First-principles data

cubic cobalt arsenide sulfide (CoAsS) in P2₁3, at 600 K by r²SCAN → phononic part of the thermal conductivity 13 W m-1 K-1, lattice thermal conductivity κ_l in the absence of isotopic disorder 13 W m-1 K-1, lattice thermal conductivity of a polycrystal with 100 nm grains 8.8 W m-1 K-1, thermal diffusivity due to phonons 4.8 mm²/s, isochoric heat capacity Cv 2.79 MJ/(m³ K), mode-heat-capacity-weighted average anharmonic linewidth as a percentage of frequency 0.59
orthorhombic ZnVO₃ in Pnma, at 300 K by r2SCAN+U → phononic part of the thermal conductivity 5.3 W m-1 K-1, lattice thermal conductivity κ_l in the absence of isotopic disorder 5.3 W m-1 K-1, lattice thermal conductivity of a polycrystal with 100 nm grains 4.1 W m-1 K-1, thermal diffusivity due to phonons 1.6 mm²/s, isochoric heat capacity Cv 3.34 MJ/(m³ K), mode-heat-capacity-weighted average anharmonic linewidth as a percentage of frequency 3.8
monoclinic LaMnO₄ in P2₁/c, at 600 K by r2SCAN+U → lattice thermal conductivity along the a axis 1.6 W m-1 K-1, lattice thermal conductivity κ_l in the b direction 1.2 W m-1 K-1, lattice thermal conductivity along the c axis 1.4 W m-1 K-1
YAcO2Se in P4mm, at 300 K by r²SCAN → lattice thermal conductivity along the a axis 16 W m-1 K-1, lattice thermal conductivity κ_l in the b direction 16 W m-1 K-1, lattice thermal conductivity along the c axis 7.8 W m-1 K-1
monoclinic Sr₂AuP in P2₁/m, at 300 K by r2SCAN+rVV10 → lattice thermal conductivity along the a axis 2.0 W m-1 K-1, lattice thermal conductivity κ_l in the b direction 2.0 W m-1 K-1, lattice thermal conductivity along the c axis 2.0 W m-1 K-1
orthorhombic sodium plumbite (Na₂PbO₂) in Pbcn, at 300 K by r²SCAN → lattice thermal conductivity along the a axis 0.84 W m-1 K-1, lattice thermal conductivity κ_l in the b direction 0.94 W m-1 K-1, lattice thermal conductivity along the c axis 1.4 W m-1 K-1
HoFeO3 in Pnma, at 300 K by r2SCAN+U → phononic part of the thermal conductivity 5.4 W m-1 K-1, lattice thermal conductivity κ_l in the absence of isotopic disorder 5.4 W m-1 K-1, lattice thermal conductivity of a polycrystal with 100 nm grains 3.5 W m-1 K-1, thermal diffusivity due to phonons 1.8 mm²/s, isochoric heat capacity Cv 2.95 MJ/(m³ K), mode-heat-capacity-weighted average anharmonic linewidth as a percentage of frequency 2.5
orthorhombic Ag₂CdSiTe₂Se₂ in Fmm2, at 300 K by r2SCAN+rVV10 → lattice thermal conductivity along the a axis 0.56 W m-1 K-1, lattice thermal conductivity κ_l in the b direction 0.54 W m-1 K-1, lattice thermal conductivity along the c axis 0.33 W m-1 K-1
CaB2C2 in I4/mcm, at 600 K by r²SCAN → phononic part of the thermal conductivity 20 W m-1 K-1, lattice thermal conductivity κ_l in the absence of isotopic disorder 21 W m-1 K-1, lattice thermal conductivity of a polycrystal with 100 nm grains 17 W m-1 K-1, thermal diffusivity due to phonons 6.2 mm²/s, isochoric heat capacity Cv 3.18 MJ/(m³ K), mode-heat-capacity-weighted average anharmonic linewidth as a percentage of frequency 1.2
Cu2InGaTe2Se2 in C2, at 300 K by r2SCAN+rVV10 → phononic part of the thermal conductivity 5.7 W m-1 K-1, lattice thermal conductivity κ_l in the absence of isotopic disorder 5.8 W m-1 K-1, lattice thermal conductivity of a polycrystal with 100 nm grains 2.7 W m-1 K-1, thermal diffusivity due to phonons 3.7 mm²/s, isochoric heat capacity Cv 1.56 MJ/(m³ K), mode-heat-capacity-weighted average anharmonic linewidth as a percentage of frequency 2.1
tetragonal Sr₂ZnN₂ in I4/mmm, at 600 K by r²SCAN → lattice thermal conductivity along the a axis 3.2 W m-1 K-1, lattice thermal conductivity κ_l in the b direction 3.2 W m-1 K-1, lattice thermal conductivity along the c axis 4.1 W m-1 K-1
Sr3AlP3 in Pnma, at 600 K by r2SCAN+rVV10 → lattice thermal conductivity along the a axis 0.97 W m-1 K-1, lattice thermal conductivity κ_l in the b direction 2.1 W m-1 K-1, lattice thermal conductivity along the c axis 1.1 W m-1 K-1